First-principles data

HSE06 + SOC run on AlAs0.75P0.125Sb0.125/GaP0.125Sb0.875 on InP(110) finished: conduction-band offset (GaP₀.₁₂₅Sb₀.₈₇₅ minus AlAs₀.₇₅P₀.₁₂₅Sb₀.₁₂₅) = 0.0436 eV, valence-band offset (AlAs₀.₇₅P₀.₁₂₅Sb₀.₁₂₅ minus GaP₀.₁₂₅Sb₀.₈₇₅) = -1.01 eV, computed E_g(AlAs₀.₇₅P₀.₁₂₅Sb₀.₁₂₅) = 1.59 eV, computed E_g(GaP₀.₁₂₅Sb₀.₈₇₅) = 0.630 eV
r2SCAN+rVV10 with HSE06 band edges run on Pbca PdSe2(001) on Fd-3m Ge(110), fit 3 finished: valence-band offset (PdSe₂ minus Ge) = -0.258 eV
HSE06 with r2SCAN's spin-orbit shift run on In2Se3-tet/ZrS₃ vdW heterojunction finished: computed E_g(ZrS₃) = 2.01 eV, computed E_g(In₂Se₃-tet) = 1.50 eV
r2SCAN+rVV10 with HSE06 band edges run on MgBr₂/HfS₃ vdW heterojunction (remark: this method failed a lab check: barrier for holes) finished: valence-band offset (HfS₃ minus MgBr₂) = 1.49 eV